Relaxed structures from a DFT study of the Si vacancy at the Si core of the 90° Shockley partial in SiC (F-43m)

They can include metastable forms and reference structures, such as a clean host or a free molecule. Learned potentials proposed many of the starting structures, and made any amorphous part.

The defect in the dipole's cell (C288Si287, charge +3, net moment 1 μB), relaxed in r2SCAN:
575
Lattice="15.0888 -15.1411 0.0158 16.9147 15.1411 -0.0209 0 0 12.3218" pbc="T T T"
C 15.716 -12.921 0.012
Si 17.453 -12.27 0.013
C 12.054 -10.412 0.015
Si 13.834 -9.775 0.013
C 8.443 -7.88 0.024
C 13.822 -7.879 0.01
Si 10.242 -7.251 0.01
Si 15.606 -7.248 0.006
C 15.643 -5.358 0.006
Si 22.703 -4.782 0.017
Si 6.633 -4.695 0.027
Si 12.097 -4.718 0.007
C 22.755 -2.898 0.02
C 27.853 -2.917 0.007
C 12.186 -2.821 0.005
C 6.612 -2.711 0.031
Si 8.462 -2.328 0.016
Si 2.896 -2.19 0.019
Si 14.033 -2.198 0.003
C 2.666 -0.299 0.023
C 14.251 -0.312 0.004
Si 0.827 0.331 -0.001
C 27.27 2.159 0.008
Si 29.043 2.831 -0.003
C 12.839 4.741 -0.006
C 18.147 4.739 -0.002
C 23.546 4.684 0.031
Si 25.349 5.324 0.009
Si 14.615 5.371 -0.005
Si 19.948 5.36 0.005
C 14.629 7.249 0.001
C 19.973 7.267 0.005
Si 11.103 7.849 0.012
Si 16.399 7.889 -0.002
Si 21.765 7.894 0.013
C 11.084 9.71 0.042
C 16.371 9.778 -0.003
C 21.757 9.823 0.006
Si 12.831 10.355 0.003
Si 18.136 10.414 -0.003
C 18.053 12.308 -0.01
Si 14.478 12.909 -0.016
Si 10.797 0.442 0.068
Si 6.121 0.469 0.135
Si 23.541 2.755 0.066
Si 24.527 -2.322 0.169
C 25.06 -0.498 0.607
Si 8.518 0.404 1.084
C 26.596 -0.493 1.318
C 8.429 2.287 1.4
C 13.056 -12.932 1.55
C 20.025 -10.352 1.53
Si 16.5 -9.761 1.548
C 16.49 -7.878 1.545
C 21.78 -7.892 1.52
Si 23.549 -7.293 1.538
Si 18.258 -7.239 1.541
C 18.291 -5.362 1.541
Si 9.377 -4.721 1.546
Si 14.774 -4.728 1.548
Si 20.068 -4.747 1.54
C 20.149 -2.865 1.536
C 9.437 -2.774 1.523
C 14.872 -2.834 1.548
Si 21.926 -2.269 1.55
Si 11.342 -2.172 1.542
Si 16.694 -2.201 1.537
C 22.168 -0.379 1.486
C 16.914 -0.315 1.522
Si 13.434 0.334 1.545
Si 18.75 0.314 1.495
Si 30.182 0.316 1.512
C 3.255 2.239 1.541
C 13.607 2.214 1.529
C 18.947 2.202 1.525
Si 20.788 2.805 1.532
Si 4.957 2.939 1.522
Si 10.176 2.927 1.498
Si 15.404 2.851 1.531
C 15.479 4.735 1.535
C 20.84 4.712 1.543
C 26.242 4.667 1.544
C 10.204 4.773 1.518
Si 6.695 5.396 1.483
Si 11.978 5.375 1.533
Si 17.267 5.37 1.537
C 11.984 7.235 1.548
C 17.289 7.262 1.539
Si 13.746 7.872 1.543
Si 19.071 7.893 1.543
C 13.718 9.749 1.546
C 19.051 9.793 1.539
Si 15.467 10.397 1.537
Si 20.827 10.433 1.547
C 15.383 12.284 1.525
Si 17.12 12.933 1.527
C 16.912 14.827 1.518
Si 14.812 -12.289 1.553
C 14.738 -10.401 1.552
Si 11.129 -9.807 1.557
C 11.129 -7.884 1.555
Si 12.93 -7.254 1.553
Si 7.542 -7.248 1.569
C 23.545 -5.448 1.551
C 7.556 -5.301 1.564
C 12.964 -5.349 1.553
Si 25.296 -4.837 1.62
C 3.848 -2.806 1.563
Si 26.97 -2.329 1.554
Si 5.618 -2.137 1.596
C 5.318 -0.253 1.637
C 11.623 -0.296 1.561
Si 3.456 0.36 1.572
Si 26.268 2.724 1.555
Si 22.649 5.324 1.57
C 22.666 7.254 1.555
C 25.268 -2.996 1.713
C 24.382 2.109 1.657
Si 23.919 0.233 1.868
C 8.926 -0.278 2.875
C 29.293 -0.333 3.015
Si 21.335 0.27 3.016
Si 27.407 0.266 2.965
C 10.979 2.24 3.044
Si 7.573 2.949 2.974
C 7.577 4.791 3.018
C 15.715 -12.921 3.094
Si 17.452 -12.269 3.096
C 12.05 -10.418 3.095
C 17.393 -10.393 3.087
Si 13.831 -9.779 3.092
Si 19.14 -9.741 3.079
C 8.441 -7.886 3.105
C 13.822 -7.882 3.091
C 19.131 -7.878 3.078
Si 15.606 -7.25 3.087
Si 20.896 -7.268 3.066
Si 10.237 -7.248 3.099
C 15.643 -5.361 3.086
C 20.906 -5.415 3.075
C 10.262 -5.315 3.099
Si 22.673 -4.842 3.084
Si 6.644 -4.661 3.11
Si 12.086 -4.711 3.097
Si 17.432 -4.729 3.081
C 22.678 -3.018 3.085
C 27.857 -2.901 3.102
C 12.159 -2.806 3.105
C 17.53 -2.843 3.078
C 6.641 -2.686 3.108
Si 2.875 -2.197 3.099
Si 14.019 -2.195 3.091
Si 19.325 -2.22 3.074
Si 8.547 -2.137 3.063
C 2.636 -0.302 3.101
C 14.238 -0.308 3.093
C 19.535 -0.332 3.052
Si 0.821 0.331 3.079
Si 16.076 0.328 3.074
Si 10.78 0.373 3.072
C 16.26 2.212 3.069
C 21.651 2.158 3.095
C 27.245 2.165 3.067
C 5.822 2.347 3.067
Si 18.074 2.842 3.068
Si 29.032 2.821 3.065
Si 12.771 2.86 3.065
C 12.832 4.733 3.074
C 18.148 4.736 3.075
C 23.542 4.682 3.131
Si 25.349 5.32 3.092
Si 9.341 5.401 3.055
Si 14.612 5.366 3.076
Si 19.949 5.356 3.082
C 9.338 7.248 3.071
C 14.626 7.245 3.081
C 19.974 7.265 3.082
Si 11.109 7.849 3.094
Si 16.396 7.885 3.079
Si 21.766 7.897 3.092
C 11.095 9.699 3.124
C 16.366 9.773 3.077
C 21.763 9.826 3.084
Si 12.832 10.361 3.092
Si 18.129 10.408 3.077
C 18.04 12.3 3.069
Si 14.474 12.919 3.058
Si 5.918 0.52 3.197
Si 23.529 2.755 3.187
Si 24.36 -2.345 3.265
C 23.844 -0.511 3.731
Si 8.14 0.538 4.327
C 22.301 -0.5 4.401
C 8.423 2.33 4.525
C 13.041 -12.935 4.628
Si 14.805 -12.294 4.633
C 14.734 -10.404 4.633
C 20.029 -10.355 4.621
Si 11.147 -9.783 4.638
Si 16.498 -9.764 4.629
C 11.139 -7.869 4.638
C 16.488 -7.881 4.626
C 21.779 -7.874 4.606
Si 23.55 -7.275 4.626
Si 7.54 -7.242 4.647
Si 12.935 -7.247 4.632
Si 18.257 -7.244 4.619
C 18.287 -5.369 4.621
C 23.548 -5.425 4.637
C 7.548 -5.303 4.646
C 12.969 -5.348 4.631
Si 20.063 -4.762 4.616
Si 9.358 -4.672 4.643
Si 14.776 -4.727 4.626
C 20.136 -2.89 4.616
C 3.821 -2.825 4.635
C 14.876 -2.836 4.624
C 9.389 -2.732 4.64
Si 21.909 -2.326 4.607
Si 26.967 -2.269 4.632
Si 5.586 -2.167 4.647
Si 16.693 -2.2 4.618
C 26.741 -0.378 4.55
C 16.909 -0.315 4.612
Si 13.406 0.349 4.633
Si 18.727 0.318 4.597
Si 30.159 0.314 4.577
Si 3.418 0.359 4.649
C 3.256 2.24 4.622
C 13.611 2.223 4.609
C 18.934 2.207 4.612
Si 20.767 2.819 4.619
Si 26.339 2.806 4.641
Si 4.969 2.93 4.628
Si 10.192 2.921 4.583
Si 15.411 2.852 4.609
C 15.483 4.737 4.615
C 20.832 4.721 4.627
C 26.278 4.713 4.628
C 10.207 4.772 4.597
Si 6.693 5.417 4.573
Si 11.982 5.379 4.617
Si 17.269 5.368 4.616
C 11.986 7.238 4.632
C 17.288 7.259 4.619
C 22.662 7.259 4.636
Si 13.75 7.872 4.623
Si 19.069 7.886 4.622
C 13.722 9.745 4.626
C 19.043 9.785 4.618
Si 15.468 10.4 4.617
Si 20.817 10.417 4.623
C 15.381 12.29 4.605
Si 17.119 12.935 4.608
C 16.906 14.829 4.595
Si 25.306 -4.821 4.679
C 25.284 -2.971 4.737
Si 11.28 -2.16 4.654
C 5.213 -0.284 4.694
C 11.499 -0.267 4.673
C 24.556 2.143 4.743
Si 22.642 5.336 4.652
Si 24.991 0.26 4.954
C 7.822 -0.273 5.978
Si 21.508 0.262 6.045
Si 19.336 -2.217 6.148
Si 8.324 -2.136 6.12
C 19.621 -0.335 6.097
C 29.375 -0.335 6.134
Si 16.072 0.329 6.146
Si 27.573 0.266 6.085
C 21.683 2.16 6.136
C 5.871 2.272 6.144
C 11.052 2.345 6.139
Si 7.571 2.978 6.071
C 7.573 4.813 6.107
Si 9.343 5.408 6.133
C 9.341 7.252 6.148
Si 14.481 12.912 6.147
C 15.714 -12.921 6.174
Si 17.452 -12.272 6.177
C 12.054 -10.411 6.178
C 17.396 -10.39 6.168
Si 13.834 -9.774 6.175
Si 19.142 -9.728 6.158
C 8.442 -7.878 6.186
C 13.823 -7.879 6.172
C 19.138 -7.862 6.158
Si 10.236 -7.236 6.178
Si 15.607 -7.248 6.168
Si 20.907 -7.246 6.152
C 15.644 -5.358 6.166
C 20.931 -5.378 6.161
C 10.264 -5.307 6.174
Si 22.705 -4.781 6.177
Si 6.602 -4.699 6.185
Si 12.088 -4.711 6.17
Si 17.433 -4.727 6.161
C 22.756 -2.898 6.181
C 27.855 -2.912 6.169
C 6.536 -2.796 6.186
C 12.177 -2.813 6.166
C 17.534 -2.839 6.157
Si 2.888 -2.195 6.184
Si 14.025 -2.195 6.162
C 2.665 -0.301 6.209
C 14.25 -0.309 6.157
Si 0.826 0.333 6.172
Si 6.056 0.389 6.205
C 16.261 2.215 6.151
C 27.27 2.16 6.17
Si 18.071 2.846 6.151
Si 23.541 2.755 6.227
Si 29.044 2.832 6.161
Si 12.819 2.905 6.152
C 18.146 4.737 6.159
C 23.546 4.685 6.193
C 12.859 4.766 6.157
Si 25.349 5.328 6.171
Si 14.628 5.383 6.158
Si 19.945 5.356 6.166
C 14.636 7.259 6.163
C 19.966 7.257 6.165
Si 11.109 7.862 6.173
Si 16.403 7.892 6.16
Si 21.755 7.885 6.173
C 11.087 9.72 6.204
C 16.371 9.781 6.158
C 21.737 9.795 6.166
Si 12.834 10.361 6.165
Si 18.134 10.413 6.158
C 18.048 12.307 6.153
Si 24.528 -2.321 6.33
Si 10.915 0.507 6.293
C 25.06 -0.497 6.768
Si 8.789 0.57 7.296
C 26.596 -0.491 7.479
C 22.167 -0.379 7.647
C 8.44 2.369 7.578
C 13.059 -12.931 7.713
Si 14.816 -12.29 7.717
C 14.74 -10.401 7.713
C 20.03 -10.356 7.687
Si 11.129 -9.803 7.719
Si 16.502 -9.762 7.709
C 11.129 -7.879 7.716
C 16.492 -7.878 7.706
C 21.779 -7.877 7.693
Si 12.93 -7.251 7.713
Si 23.55 -7.284 7.703
Si 7.545 -7.233 7.727
Si 18.26 -7.239 7.7
C 18.292 -5.362 7.7
C 23.546 -5.442 7.715
C 7.554 -5.287 7.721
C 12.965 -5.347 7.711
Si 14.774 -4.726 7.706
Si 20.069 -4.746 7.701
Si 9.361 -4.64 7.694
C 20.149 -2.865 7.696
C 3.846 -2.8 7.728
C 14.873 -2.832 7.704
C 9.396 -2.664 7.663
Si 21.926 -2.268 7.711
Si 26.971 -2.326 7.716
Si 16.695 -2.199 7.695
Si 5.622 -2.137 7.745
Si 11.334 -2.147 7.699
C 16.916 -0.313 7.68
Si 13.478 0.335 7.721
Si 18.751 0.316 7.654
Si 30.188 0.317 7.679
C 3.263 2.239 7.697
C 13.633 2.221 7.692
C 18.949 2.203 7.685
Si 26.268 2.726 7.716
Si 20.789 2.807 7.693
Si 4.967 2.925 7.672
Si 15.419 2.856 7.694
Si 10.2 2.979 7.663
C 15.488 4.74 7.698
C 20.842 4.714 7.704
C 26.242 4.67 7.705
C 10.218 4.811 7.683
Si 22.651 5.328 7.731
Si 6.69 5.418 7.651
Si 11.993 5.395 7.695
Si 17.272 5.373 7.699
C 11.992 7.251 7.71
C 17.292 7.265 7.701
C 22.668 7.258 7.716
Si 13.753 7.882 7.704
Si 19.073 7.895 7.703
C 13.722 9.756 7.708
C 19.051 9.796 7.702
Si 15.472 10.402 7.699
Si 20.828 10.434 7.703
C 15.388 12.288 7.69
Si 17.126 12.936 7.693
C 16.923 14.828 7.692
Si 25.297 -4.833 7.783
C 11.706 -0.294 7.761
C 5.411 -0.235 7.822
Si 3.514 0.364 7.75
C 24.382 2.11 7.819
C 25.269 -2.992 7.875
Si 23.918 0.234 8.029
Si 27.407 0.267 9.126
Si 7.54 2.978 9.098
C 17.396 -10.394 9.248
Si 19.141 -9.74 9.236
C 19.131 -7.877 9.238
Si 20.894 -7.262 9.234
Si 15.607 -7.25 9.246
C 15.644 -5.36 9.245
C 20.905 -5.41 9.24
C 10.26 -5.286 9.242
Si 22.673 -4.84 9.248
Si 17.432 -4.727 9.241
C 22.678 -3.016 9.247
C 17.53 -2.841 9.237
Si 14.03 -2.19 9.248
Si 19.325 -2.218 9.234
Si 8.528 -2.042 9.216
C 19.535 -0.331 9.213
C 29.293 -0.333 9.176
C 8.948 -0.086 9.161
Si 0.852 0.333 9.249
Si 16.094 0.329 9.241
Si 21.335 0.271 9.177
C 16.27 2.215 9.234
C 27.246 2.166 9.228
C 11.01 2.252 9.19
C 5.817 2.37 9.227
Si 18.079 2.846 9.231
Si 29.033 2.821 9.226
Si 12.791 2.868 9.223
C 12.84 4.739 9.233
C 18.153 4.74 9.237
C 7.583 4.805 9.198
Si 9.346 5.407 9.22
Si 14.618 5.371 9.237
Si 19.953 5.361 9.243
C 14.63 7.249 9.242
C 9.34 7.252 9.236
C 19.979 7.271 9.243
Si 16.4 7.889 9.241
C 16.372 9.779 9.24
C 21.772 9.839 9.245
Si 18.136 10.415 9.24
C 18.054 12.309 9.236
Si 14.475 12.92 9.22
C 15.724 -12.92 9.257
Si 17.462 -12.273 9.256
C 12.051 -10.418 9.254
Si 13.832 -9.778 9.252
C 8.442 -7.877 9.265
C 13.823 -7.882 9.25
Si 10.236 -7.234 9.253
Si 12.091 -4.704 9.251
Si 6.655 -4.643 9.261
C 27.858 -2.9 9.264
C 12.168 -2.805 9.255
C 6.653 -2.663 9.269
Si 2.896 -2.187 9.265
C 2.691 -0.294 9.28
C 14.275 -0.307 9.266
Si 10.832 0.39 9.255
C 21.651 2.16 9.256
Si 23.529 2.757 9.348
C 23.543 4.685 9.293
Si 25.35 5.325 9.252
Si 11.11 7.851 9.256
Si 21.772 7.906 9.25
C 11.096 9.7 9.287
Si 12.833 10.362 9.254
Si 24.36 -2.344 9.427
Si 6.137 0.566 9.399
C 23.843 -0.511 9.892
C 8.054 0.795 9.896
C 22.3 -0.499 10.563
C 8.399 2.077 10.589
C 26.739 -0.379 10.71
Si 30.161 0.313 10.735
Si 10.17 2.846 10.721
Si 6.691 5.417 10.739
C 16.91 14.828 10.75
C 13.043 -12.935 10.787
Si 14.808 -12.294 10.792
C 14.735 -10.404 10.793
C 20.026 -10.344 10.783
Si 11.148 -9.783 10.795
Si 16.498 -9.764 10.788
C 11.139 -7.869 10.79
C 16.487 -7.88 10.787
C 21.779 -7.875 10.773
Si 23.549 -7.277 10.791
Si 7.544 -7.241 10.806
Si 12.936 -7.248 10.79
Si 18.256 -7.243 10.78
C 18.286 -5.368 10.782
C 23.548 -5.428 10.801
C 7.558 -5.287 10.804
C 12.971 -5.348 10.787
Si 20.062 -4.759 10.779
Si 25.305 -4.823 10.841
Si 9.37 -4.686 10.789
Si 14.778 -4.727 10.786
C 20.134 -2.888 10.778
C 3.862 -2.798 10.803
C 14.88 -2.837 10.785
C 9.416 -2.679 10.785
Si 21.908 -2.325 10.769
Si 26.965 -2.271 10.793
Si 11.324 -2.152 10.803
Si 16.697 -2.2 10.78
Si 5.635 -2.118 10.802
C 11.547 -0.274 10.83
C 16.918 -0.314 10.78
Si 13.424 0.344 10.798
Si 18.732 0.32 10.762
Si 3.506 0.363 10.827
C 3.266 2.241 10.786
C 13.612 2.22 10.771
C 18.937 2.209 10.775
Si 20.769 2.822 10.781
Si 26.339 2.806 10.801
Si 4.962 2.946 10.777
Si 15.412 2.852 10.772
C 10.183 4.72 10.752
C 15.483 4.737 10.777
C 20.835 4.725 10.789
C 26.278 4.713 10.787
Si 22.644 5.339 10.813
Si 11.969 5.353 10.774
Si 17.271 5.371 10.778
C 11.977 7.22 10.792
C 17.293 7.263 10.781
C 22.666 7.267 10.797
Si 13.745 7.864 10.784
Si 19.075 7.896 10.783
C 13.72 9.739 10.787
C 19.057 9.797 10.78
Si 15.468 10.398 10.778
Si 20.835 10.44 10.781
C 15.383 12.289 10.766
Si 17.123 12.936 10.769
C 25.283 -2.973 10.899
C 5.379 -0.238 10.889
C 24.556 2.144 10.903
Si 24.99 0.26 11.115
Si 21.508 0.262 12.207
Si 27.571 0.264 12.244
Si 7.554 2.906 12.203
C 7.583 4.757 12.244
C 17.394 -10.389 12.329
Si 19.138 -9.725 12.319
C 19.136 -7.86 12.321
Si 20.906 -7.246 12.314
C 20.929 -5.378 12.322
C 10.271 -5.322 12.324
Si 17.432 -4.727 12.323
C 17.534 -2.84 12.32
Si 19.336 -2.216 12.311
C 19.623 -0.334 12.261
C 29.372 -0.337 12.29
Si 16.072 0.328 12.312
C 16.257 2.214 12.315
C 21.683 2.161 12.298
C 5.838 2.304 12.315
C 11.006 2.282 12.292
Si 18.07 2.847 12.313
Si 12.787 2.876 12.307
Si 9.34 5.378 12.289
C 9.339 7.229 12.307
